Simulation summary

With PBEsol ΔSCF on r²SCAN+rVV10 geometries, we obtain for a surface O atom (bonded to Hf, and to Nb of the adsorbate; accepting an H bond from O; level with the adsorbate-free surface's top heavy atom) beside intact adsorbed NbCl5 on amorphous HfO2 with 6.7 OH per nm² (coverage 0.84 per nm²) (remark: its lab check passed, but had no case like this; one small patch, and a learned potential made the glass; a bond of the surface opens) an O 1s core ionization energy (relative to the vacuum level of the surface with no adsorbate, calibrated using one experimental peak) of 535.14 eV and a ΔE<sub>B</sub>(O 1s) relative to the substrate line of 0.63 eV. Calculations on the band of the O-H stretch of hydrogen-bonded OH bonded to Si (the lower in wavenumber of 2 such; one mode per cell) at the reacting site before the step O-H* + (O)2Hf(C5H5)(NMe2)* → (O)3Hf(C5H5)* + HNMe2 (earlier: HfCp(NMe2)3 binds at O-H and loses NMe2 as HNMe2, then the grafted group loses NMe2 as HNMe2 to another O-H) on a-SiO<sub>2</sub> (4.1 OH/nm²) (cell area 1.5 nm²) with PBEsol (remark: such values missed their lab check in r2SCAN+rVV10; one small patch, and a learned potential made the glass) yield a harmonic frequency of 3113 cm^-1. With r2SCAN, we obtain for a Ga atom (bonded to 4 O at 1.84 to 1.87 Å) in amorphous indium-gallium oxide (1:2 In:Ga) (melt-quench model no. 5, without defects) (remark: such values missed their lab check; a learned potential made the glass) a NQCC C_Q for Ga-71 of -18.3 MHz and a η<sub>Q</sub> of 0.46. Calculations on substitutional Sb neighboring substitutional Bi in Si-I (overall spin moment 1 μB when the defect charge is +1, 0 μB when it is 0) with DD-r²SCAN (remark: it has rearranged away from the named sites; the pair isn't bound at some charges; such values missed their lab check) yield a vertical photoionisation energy for electron release from charge state 0 of 0.68 eV and a vertical transition energy for radiative hole capture, initial charge state 0 of 0.47 eV. Calculations on one Cd atom on free-standing monolayer 1T-SnS2 with two S vacancies, one in each face and as close as they can be with rev-vdW-DF2 on r²SCAN+rVV10 geometries (remark: the same calculation in r2SCAN+rVV10 missed its lab check) yield a depth of the deepest binding site below the free-atom energy (positive if bound) of 0.34 eV, an E<sub>TS</sub> − E<sub>free</sub> atom for penetration through the sheet of 0.45 eV, a lowest-energy-site energy with respect to an adatom on the pristine monolayer of -0.29 eV and a saddle-point energy for permeation through the sheet, relative to an adatom on the pristine sheet of 0.50 eV. With a mean-field microkinetic model on RPBE//rev-vdW-DF2 (worse than guessing on published processes), we obtain for thermal ALD of Rh on Rh(111) from Rh(Me-amd)(CO)2, then B2H6 (doses: 10 Pa for 2 s then 100 Pa for 10 s, with 5 s purges, Me-amd: N,N'-dimethylacetamidinate) (remark: this model missed its lab check; the model has no sink for the precursor's carbon, so any that stays limits growth; saturation is unsure, as dense layers rebuild the surface; self-limited growth, with solid B favoured; not yet steady; growth that counts as self-limited may still rise with the dose) a net Rh GPC at 200 °C of 0.25 atoms/nm² and a net Rh GPC at 300 °C of 1.6 atoms/nm². Calculations on anatase TiO2 with 1 Nd for Ti and 1 Ta for Ti in 16 formula units (lowest arrangement found, stress-free, space group P1, the ideal anatase cell's axes a ≤ b, single domain at 0 K and fixed strain) with PBEsol (remark: the same calculation in r2SCAN+rVV10 missed its lab check; functionals disagree on whether it's polar; seems to include a switch that may be irreversible; the cell is polar, so this may be a frozen ferroelectric's response) yield a dielectric constant along b between fields of ±1 MV/cm of 83.6, a field-induced polarization at 1 MV/cm along the b axis, for the stiffer field polarity of 4.86 μC cm⁻², an ESD at 1 MV/cm along b (stiffer bias polarity) of 2.39 J/cm³, an electric-field-induced polarisation under 1 MV/cm in the more polarisable sense of the b axis of 9.76 μC cm⁻² and a stored energy density U under an electric field of 1 MV/cm in the more polarizable sense along b of 2.70 J/cm³. Calculations on GaMe3 adsorbed on bare α-Al2O3(1-102) (associative (non-dissociative) adsorption at 0.82 nm⁻²) with r²SCAN+rVV10 (remark: not checked against measurements) yield an adsorption energy E<sub>ads</sub> (negative = exothermic) of -1.85 eV. Calculations on a Zr atom (bonded to 5 O at 1.94 to 2.24 Å and 1 Si at 2.88 Å; 2.0 Å from the defect's centre; 1.3 Å into the amorphous ZrO2 from the interface) at an O vacancy (charge 0; 0.3 Å into the amorphous ZrO2 from the interface) in a stack of a-ZrO<sub>2</sub> on a-SiO<sub>2</sub> with PBEsol ΔSCF on HSE06 geometries (remark: atoms' shifts narrowly missed their lab check; one small model of the interface) yield a change in the same atom's Zr 3d binding energy on introducing the defect of -0.25 eV, an initial-state term of ΔE<sub>B</sub>(Zr 3d) relative to the same atom in the defect-free model of 0.01 eV and a Zr 3d chemical shift due to final-state effects, relative to the same atom in the defect-free system of -0.26 eV. With PBEsol, we obtain for Ag at the coincidence interface of Rh(111) with Ti-terminated TiN(111) (one solute atom per 1.00 nm², matched at 16:13 surface cells, rotated by 13.9°, TiN strained by -0.4% and -0.4%) (remark: not checked against measurements; an idealized interface, with no sites tried inside the TiN) a ΔE<sub>seg</sub> for the most stable segregation site, bulk Rh substitutional reference (negative = attractive) of -0.30 eV. Calculations on an m-HfO<sub>2</sub> (-111) slab in vacuum (P21/c, 6 cation layers) (2 Hf of the second cation layer replaced by Sm, with 1 O vacancy, per 44 Å² cell, no adsorbates) with r²SCAN+rVV10 (remark: not checked against measurements; includes a move of the O vacancy to the surface; the k-mesh can miss a band edge; 4f levels left out) yield an E<sub>vac</sub> − E<sub>CBM</sub> at the surface near the dopants of 2.33 eV and a calculated VBM–CBM gap (counting any surface states) of 4.29 eV. With LAK on r²SCAN geometries, we obtain for a Ga atom (bonded to 4 O; 1.79 Å from the defect) at an O vacancy (charge +2; the missing O was bonded to 1 In and 2 Ga; nearest metals Ga at 1.7 Å, Ga at 1.8 Å, In at 2.1 Å, Ga at 2.9 Å and Ga at 3.2 Å) in amorphous In-Ga oxide (In:Ga = 1:1) (remark: such values missed their lab check; a learned potential made the glass; includes a lasting rearrangement of the glass) a NQCC C_Q for Ga-71 of -12.3 MHz. With ωB97M-V/SMD//B3LYP-D4 with no outer waters, we obtain for the aqueous conversion of [Co(C2H7NO)2(H2O)2]³⁺ (octahedral, singlet, ligand bound by 2 alcohol OH and 2 amine N, protonated at coordinated alcohol O ×2) to [Co(C2H7NO)2(H2O)3]³⁺ (octahedral, quintet, ligand bound by 1 alcohol O, 1 alcohol OH and 1 amine N, protonated at amine N and coordinated alcohol O) (balanced by liquid water; ligand, in any protonation state: ethanolamine) (remark: not checked against measurements) a ΔG⦵ at 25 °C of 59.2 kJ mol⁻¹. Calculations on a single F atom on freestanding graphene with one N-substituted nanopore (six-carbon ring removed, all 6 rim C atoms replaced) with RPBE-D3(0) on r²SCAN+rVV10 geometries (remark: r2SCAN+rVV10 missed the one such barrier measured; partly strain, at r2SCAN+rVV10's lattice constant) yield a through-sheet diffusion barrier measured from the landing position of 0.59 eV, a TS energy for crossing the sheet (free-atom reference) of -0.90 eV, an energy at the through-sheet transition state with respect to half a F<sub>2</sub> molecule of 0.07 eV and a saddle-point energy for passage through the sheet, relative to the pristine-sheet adatom of 0.63 eV. With r2SCAN, we obtain for Dy-site Li in bixbyite Dy<sub>2</sub>O<sub>3</sub> (8a site, CN = 6 (O), d<sub>avg</sub> = 2.28 Å) a number of unpaired non-4f electrons (q = +2) of 0.0, a number of unpaired non-4f electrons (q = +1) of 1, a number of unpaired non-4f electrons (q = 0) of 0.0, a number of unpaired non-4f electrons (q = -1) of 1 and a number of unpaired non-4f electrons (q = -2) of 0.0. With HSE06 ΔSCF on r²SCAN geometries, we obtain for an In atom (with a share of the trapped electrons; neighbours O at 2.12, 2.13, 2.22 and 2.25 Å; nearest metal In at 2.85 Å; 1.96 Å from the defect) at an O vacancy (charge 0; the missing O was bonded to 3 In and 1 Zn; nearest metals In at 2.0 Å, In at 2.1 Å, In at 2.5 Å, Zn at 2.8 Å and In at 3.0 Å) in amorphous In-Zn oxide (In:Zn = 2:1) (remark: not checked against measurements; a learned potential made the glass; it may ionize in a larger cell) an indium 3d core-level binding energy minus its mean value in the film without defects of -0.26 eV. With harmonic transition-state theory on RPBE//rev-vdW-DF2, we obtain for MoOCl<sub>3</sub>* → MoCl<sub>3</sub>* + O* on Mo(110) already carrying 3.6 × 10¹⁴ C<sub>2</sub>H<sub>5</sub>/cm² (surface cell area 1.12 nm²) (remark: the layer rearranges into a higher form than its reference, and a lower one may exist; only an estimate, as no saddle converged; may be too fast, as any rise to the separated fragments isn't counted) a log10(s<sub>r</sub>) at 300 °C, with s<sub>r</sub> the reactive sticking coefficient without blocking by the layer of 0.0. Calculations on gaseous BiCl3 (name: bismuth trichloride) with G0W0@ωB97X-D3(BJ)//ωB97X-D3(BJ) (remark: not checked against measurements) yield a binding energy of occupied level 2, counted from the highest, with levels of like energy grouped of 11.6 eV, a binding energy of occupied level 3, counted from the highest, with levels of like energy grouped of 12.1 eV, a binding energy of occupied level 4, counted from the highest, with levels of like energy grouped of 13.0 eV, a binding energy of occupied level 5, counted from the highest, with levels of like energy grouped of 13.7 eV, a binding energy of occupied level 6, counted from the highest, with levels of like energy grouped of 19.5 eV and a binding energy of occupied level 7, counted from the highest, with levels of like energy grouped of 24.8 eV. Calculations on W-site Rh in WO<sub>3</sub> (P2<sub>1</sub>/c, monoclinic) with HSE06 (remark: a charge may not be stable) yield a spectral width of the emission at T = 300 K (h⁺ capture, initial q = -2) of 0.62 eV. Calculations on an additional C atom in a-Ru<sub>70</sub>Ta<sub>30</sub> (averaged over cells, excluding ZPE) with PBEsol on rescaled r²SCAN geometries (remark: not checked against measurements; for H in metallic glasses such barriers are mostly above the measured ones; a learned potential made the glass) yield an E<sub>a</sub>,perm per atom (diamond reference) of 1.03 eV and an activation energy of the diffusion coefficient of 1.29 eV. With r²SCAN-D4/SMD//B3LYP-D4, we obtain for the aqueous cleavage of the Ge-Ge bond of GeH2(OH)-GeH3 (a cluster model of germanium) by NH2O⁻ (3 further explicit waters, etchant at 1 mol/L, associative path) (remark: this method missed its lab check; ωB97M-V's barriers for Ge and SiGe are far above those from measured etch rates) a ΔG‡(25 °C, largest rise from reactants or any earlier minimum) of 64.9 kJ mol⁻¹ and a decadic logarithm of the Eyring–Polanyi rate per bond in s⁻¹ at 25 °C with etchant at 1 mol dm⁻³ of 1.4. Calculations on a Ga atom (bonded to 4 O; to 5 O without the defect; 3.83 Å from the defect) at interstitial H (charge -1; as a hydroxyl; nearest metals Ga at 2.4 Å, Zn at 2.5 Å, Zn at 2.5 Å, Ga at 2.8 Å and Ga at 3.0 Å) in amorphous Ga-Zn oxide (Ga:Zn = 1:1) with r2SCAN (remark: not checked against measurements; a learned potential made the glass; metals trap two of the electrons; without the cell's charged background, about 0.2 eV higher per unit of positive charge; with the core hole its sign may differ) yield a Ga 1s XPS binding energy shift (initial-state approximation) referenced to the mean of all Ga sites in the defect-free film of -0.06 eV and a ΔE<sub>B</sub>(Ga 1s, initial state) with respect to the same site in the defect-free cell of -0.07 eV. With r²SCAN+rVV10, we obtain for one N2 molecule on free-standing graphene with a divacancy (at the transition state for passing through) (remark: bonds of the sheet break open; the gas bonds to the opening on its way, and may stay there; the molecule splits and forms again on the way; the molecule can also react with the sheet; within the noise) a ν<sub>harm</sub> of the permeant's 5th highest vibration with the membrane immobilised of 99 cm^-1. With PBEsol with a finer k-mesh on r²SCAN+rVV10 geometries, we obtain for a short-circuited Mo(110)/Hf<sub>0.5</sub>Zr<sub>0.5</sub>O<sub>2</sub>(001)/Mo(110) capacitor with a polar Pca2_1 film (8 cation planes thick, ordered alloy, bcc Mo strained to fit the film, abrupt single-domain model, polarization counted from cubic fluorite, with 1/2 O added and 1/2 H added for each outermost cation at its top interface, at the bottom electrode) (remark: the same calculation in r2SCAN+rVV10 missed its lab check; includes any change in the interface's bonding) a Δφ<sub>Bn</sub> on switching P from pointing toward the electrode to pointing away from it of 0.06 eV.